Cd2HgO3 [Imm2], (010) surface, 21.7 Å film by DFT-LDA → work function 6.0 eV
InMg5 [Amm2], (100) surface, 4.8 Å film by r²SCAN+SOC → work function 3.8 eV
Ga3Mg2Pd2 [C2/m], (001) surface, 6.2 Å film by DFT (r2SCAN) → work function 4.3 eV
Sc6Sn2N [Fm-3m], (111) surface, 20.5 Å film by hybrid DFT (HSE06) → work function 3.8 eV